We ran r²SCAN on Tl2Pd3PtS6 (P-3m1, #164) and found that its enthalpy of formation is -0.49 eV per atom.

When LaCeO2Cl2 (P4mm) is calculated with r²SCAN+U, the enthalpy of formation is -3.53 eV per atom.

When Y5ScAl4 (P4/mmm, #123) is calculated with r²SCAN, the enthalpy of formation is -0.35 eV per atom.

When Zr3NbAl2 (P-3m1, #164) is calculated with r²SCAN, the enthalpy of formation is -0.37 eV per atom.

When Cs3SbTe4 (I-43m, #217) is calculated with r²SCAN+rVV10, the enthalpy of formation is -0.84 eV per atom.

When Y6Se5 (C2/m, #12) is calculated with r²SCAN+rVV10, the enthalpy of formation is -1.84 eV per atom.

When CrCo2Rh (I-4m2, #119) is calculated with r²SCAN, the enthalpy of formation is 0.05 eV per atom.

We ran r²SCAN on RbMgRhF6 (Imma) and found that its enthalpy of formation is -2.80 eV per atom.

We ran r²SCAN on La2RuAu (Amm2) and found that its enthalpy of formation is -0.58 eV per atom.

We ran r²SCAN+rVV10 on C8H14ClN3O4S (P21) and found that its enthalpy of formation is -0.42 eV per atom.

When Sm3Cu2CmO8 (P4mm, #99) is calculated with r²SCAN, the enthalpy of formation is -2.86 eV per atom.

We ran r²SCAN on NdPt4In (F-43m, #216) and found that its enthalpy of formation is -0.88 eV per atom.

When Sc4P2Se (R-3m, #166) is calculated with r²SCAN, the enthalpy of formation is -1.50 eV per atom.

We ran r²SCAN on SrCa4P8 (C2/m, #12) and found that its enthalpy of formation is -1.07 eV per atom.

When TiRh4 (I4/m, #87) is calculated with r²SCAN, the enthalpy of formation is -0.47 eV per atom.

We ran r²SCAN+U on In3NpBr6 (P21/c) and found that its enthalpy of formation is -1.22 eV per atom.